According to PBEsol, S on the N site (S_N) (site 1 of 3) in ZrTi7N8 [#65] (1-in-16 replacement) has a substitution energy E_sub of 2.4 eV.
According to PET-OMat-S (machine-learned potential), Ag2GeS2Te [#36] has a shear modulus (VRH average) of 14.16 GPa, a Hill Young's modulus E_H of 38.52 GPa, a highest zone-center phonon frequency of the computed cell of 364.9 cm^-1, an isotropic Poisson ratio (VRH) of 0.360, a longitudinal wave speed c_L in a polycrystal of 3.551 km/s and a transverse elastic wave velocity in the polycrystal of 1.659 km/s.
According to LDA, a neutral missing Ga atom (v_Ga) (site 3 of 4) in In2Ga4PAs5 [#8] (supercell size: 36 atoms, reference: pure elements) (remark: doubtful: it includes the strain energy of another functional's geometry) has a defect formation energy of 3.6 eV.
At the SevenNet-0 (machine-learned potential) level, C substituting for N (next to 3 Hf and 3 Zr) in Hf3Zr4TiN8 [R-3m] (1 in 16) shows a substitution energy E_sub of 1.4 eV.
According to PBEsol, the (100) surface plane of Pd3In [#59] (4.6 Å thin film) has an E_surf of 1.4 J/m^2.
According to SG4, Ni5AgAu2In16 [#23] has an average DOS within approximately ±0.4 eV of the Fermi level of 0.453 states/eV per atom.
At the HSE06 level, Na2TlBiI6 [#146] shows a computed widest band gap in the vicinity of the Fermi level of 2.913 eV and a computed E_LUMO − E_HOMO of 2.913 eV.
According to PBEsol, a neutral missing Bi atom (v_Bi) in LaAuBi [#194] (36-atom supercell) has a computed E_LUMO − E_HOMO of 0.000 eV.
At the r2SCAN level, the (100) surface plane of Nb2MnSi2 [#127] (6.3 Å thin film) (remark: not the ground state) shows an average DOS within approximately ±0.2 eV of the Fermi level of 0.690 states/eV per atom, a spin polarization around the Fermi energy of -23.98 % and a max. atomic spin moment m_s of 3.671 μB.
At the HSE06 level, RbBaBr3 [#59] shows a computed minimum direct band gap of 5.285 eV.
At the r2SCAN+SOC level, the (110) surface plane of La2Rh2Ga [#64] (5.1 Å thin film) shows a computed band-gap energy of 0.0 eV.
According to PET-MAD-S 1.6 (machine-learned potential), the (10-11) surface of Pt2Ag3 [R-3m] (7.2 Å film) has an E_surf of 1.4 J/m^2.
At the PBEsol level, In4SbP3 [#215] shows a bulk modulus K of 58 GPa.
According to HSE06, the (110) surface plane of ZrTi2Mn [#123] (8.5 Å thin film) has a work function φ of 4.0 eV.
At the r2SCAN level, Nb on the Ta site (Nb_Ta) in HfTiTa2Ge2 [#107] (1-in-10 replacement) shows a substitution energy E_sub of -0.2 eV.
At the vdW-DF2 level, the (010) surface plane of CaAu3Sn3 [#11] (9.4 Å thin film) shows an average DOS within approximately ±0.2 eV of the Fermi level of 0.416 states/eV per atom.